Simulation summary

compound & space group & system & functional & remark & result \\
\hline
orthorhombic CoNiPt2 & Pmm2 & - & rev-vdW-DF2 & - & average DOS within approximately ±0.2 eV of the Fermi level 1.187 states/eV per atom; Fermi-surface average of vF 2.839 10⁵ m/s; spin polarization around the Fermi energy -57.38 %; largest single-site spin moment (m_max) 1.883 Bohr magnetons \\
CoPt4Ni & P4/mmm & (110) surface, 3.8 Å film & AM05 & doubtful: it includes the strain energy of another functional's geometry & specific surface energy 2.59 J m-2 \\
Sc3Pt2Ag3 & P-62m & - & SevenNet-l3i5 (machine-learned potential) & - & cell volume per atom 19.6 Å3/atom \\
rhombohedral Pd4W & R-3m & - & DFT-PBEsol & - & cell volume per atom 14.7 Å3/atom \\
MnFe4PdNi4 & P4mm & Pt substituting for Fe (site 2 of 4), 12.5% Pt & PBEsol+DMFT & - & largest lasting magnetic moment of any d shell in the paramagnetic regime 3.451 Bohr magnetons; largest unscreened (instantaneous) d-shell local moment 3.627 Bohr magnetons \\
iron (Fe) & - & (0001) film, slab thickness of about 8 Å & hybrid DFT (HSE06) & doubtful & work function Φ 4.94 eV \\
tetragonal CrIrTi2 & P4/mmm & Mn at the Cr position (Mn(Cr)), 12.5% Mn-doped & DFT-PBEsol & doubtful: the cells may be in different spin or electronic states, so their differences needn't come from the stated change & spin polarization around the Fermi energy -5.36 %; net spin magnetization integrated over the cell 0.937 Bohr magnetons \\
tetragonal Al4InRh5 & P4/mmm & Tl at the Al position (Tl(Al)) (site 1 of 2), 1 of 16 replaced & r2SCAN+SOC & - & substitution energy 3.55 eV \\
cubic Mg6O8Si & Fm-3m & Al at the Mg position (Al(Mg)), 1 of 12 replaced & vdW-DF3-opt1 & - & substitution energy 2.94 eV \\
(010) monoclinic CuMnSrTe3 surface & P2_1/m & thickness t = 8.3 Å & optPBE-vdW & - & average DOS within approximately ±0.2 eV of the Fermi level 0.322 states/eV per atom; spin polarization around the Fermi energy 99.00 %; largest single-site spin moment (m_max) 3.826 Bohr magnetons \\
triclinic BaBiClI5Li & P1 & - & hybrid DFT (HSE06) & - & calculated band gap 3.28 eV \\
monoclinic AsP3 & Pm & sheet, 1L & DFT (LDA) & - & calculated smallest valence-to-conduction band gap at the same k-point 1.780 eV \\
monoclinic Cd2PbSeTe2 & Cm & - & PET-OMat-S+D3(BJ) (machine-learned potential) & without LO-TO splitting & ω_max(Γ) 181 cm⁻¹ \\
(100) tetragonal Ag3In surface & I4/mmm & thickness t = 4.2 Å & DFT (r2SCAN) & - & specific surface energy 0.86 J m-2 \\
(010) orthorhombic AlIr2Mg2 surface & Immm & thickness t = 5.6 Å & hybrid DFT (HSE06) & doubtful: it includes the strain energy of another functional's geometry & specific surface energy 2.09 J m-2 \\
monoclinic Nb5Ti & C2/m & Zr at the Ti position (Zr(Ti)), 1 of 4 replaced & DFT-PBEsol & - & average DOS within approximately ±0.4 eV of the Fermi level 1.435 states/eV per atom \\
Ag7Cu2 & P-3m1 & - & DFT (r2SCAN) & - & average DOS within approximately ±0.4 eV of the Fermi level 0.263 states/eV per atom \\
(0001) hexagonal Rh3Ru4 surface & P6_3/m & thickness t = 10.7 Å & HSE12 & - & work function Φ 5.04 eV \\
In4AlGa3S6Se2 & - & sheet & DFT (r2SCAN) & - & mean NN distance 2.378 Å; vertical distance between the top and bottom atoms 5.029 Å; unit-cell parameter a 7.532 Å; b-axis length 13.08 Å; mean Ga–neighbor distance (4 nearest neighbors) 2.447 Å; mean Al–neighbor distance (4 nearest neighbors) 2.396 Å \\
CsK4CuO2Se & P4/mmm & Zn substituting for Cu, 1 in 4 & DFT-PBEsol & doubtful: the moment doesn't fit the electron count, so bands are partly filled on this k-mesh & net spin magnetization integrated over the cell 0.750 Bohr magnetons; largest single-site spin moment (m_max) 0.029 Bohr magnetons \\
(001) orthorhombic IrRu surface & Pmma & thickness t = 18.8 Å & DFT (r2SCAN) & - & work function Φ 5.34 eV \\
chalcopyrite copper aluminium diselenide & - & C at the Se position (C(Se)), 3.12% C-doped & DFT-PBEsol & doubtful & net spin magnetization integrated over the cell 0.255 Bohr magnetons; largest single-site spin moment (m_max) 0.067 Bohr magnetons \\
Mg5Y3 & Cmmm & Ca substituting for Mg (site 3 of 3), 1 in 20 & DFT (r2SCAN) & - & unit-cell parameter a 7.750 Å; b-axis length 10.63 Å; c-axis length 5.237 Å; average bond length at the dopant site (14 nearest neighbors) 3.533 Å; relative change in volume per atom 1.776 % \\
(100) orthorhombic CrIr surface & Cmmm & thickness t = 5.7 Å & SevenNet-l3i5 (machine-learned potential) & - & specific surface energy 2.82 J m-2 \\